crystal, space group, system, functional, result
Ho2Si2O7, P21/c, "temperature: 300, mass of: Si, mass: 72.6", "Boltzmann equation in PET-OMat, on a structure that the potential relaxed and DFT didn't, with Si's mass set to 72.6", "average lattice thermal conductivity at room temperature from the Boltzmann transport equation (machine-learned potential, mass of one element changed) 2.55 W/(m·K); lattice thermal conductivity along the most conductive direction at room temperature from the Boltzmann transport equation (machine-learned potential, atomic mass of one element changed) 3.19 W/(m·K); lowest directional κ_L at room temperature from the phonon Boltzmann transport equation using a machine-learning interatomic potential, with one element's mass modified 2.10 W/(m·K); κ_lat anisotropy (max/min) at room temperature from the phonon BTE using an ML potential, with mass substitution on one element 1.52; mean lattice thermal conductivity κ_l at room temperature from Boltzmann transport using an ML potential, with all elements monoisotopic and one assigned a different mass 2.55 W/(m·K); mean frequency-normalised phonon broadening at room temperature from Boltzmann transport using an ML force field with one element's atomic mass artificially changed 2.0 %"
Rb2Na3Nb5O15, R3c, -, r²SCAN+rVV10, density 4.96 g/cm^3; energy above the lowest-energy combination of other phases 21 meV per atom; cohesive energy per atom 6.02 eV atom⁻¹